DFT results

formula; symmetry; case; method; remark; result; observed
gallium telluride; -; free-standing 2D crystal, ε_biax = +2.4% in plane; r2SCAN meta-GGA; without LO-TO splitting; highest phonon wavenumber at q = 0 (without LO–TO splitting) 283 cm^-1; -
V10Sn3Si3; P-62m; -; r2SCAN meta-GGA; -; heat of formation -0.2 eV/atom; -
HfTa3Cr2C6; C2; spins ferromagnetic; DFT (PBEsol); -; cell volume per atom 10 Å³ per atom; -
α-silicon nitride; -; -1% (0001) biaxial strain; GFN1-xTB (tight binding); -; me* 0.94 m_0; Si3N4 (amorphous): electron mass 0.5 m_e (film, approximate value)
monoclinic InGaAlSb₃; Cm, No. 8; Cm configuration, 57% heteroatomic pairs; HSE06@PBE; -; calculated energy band gap 0.6 eV; -
1T-vanadium(II) chloride; P3̄m1, No. 164; -; PET-OMat-S+D3(BJ) (machine-learned potential); not the ground state; cell volume per atom 21 Å³ per atom; -
rhombohedral CoNi₄Si₁₀; R3̄m, No. 166; -; MACE-MPA-0 (machine-learned potential); -; cell volume per atom 13 Å³ per atom; -
Ca2In2O5; Ima2; -; HSE06@PBE; -; calculated direct band gap 2.257 eV; -